Calculated properties

bismuth phosphate in I4<sub>1</sub>/amd | HSE | ρ<sub>calc</sub> 6.447 g/cm³ | mean NN distance 1.687 Å | unit-cell edge length a 7.119 Å | unit cell dimension c 6.179 Å | P-site bond length averaged over the 4 nearest neighbours 1.540 Å [observed: BiPO4 (P21/m): density = 6.323 g/cm³]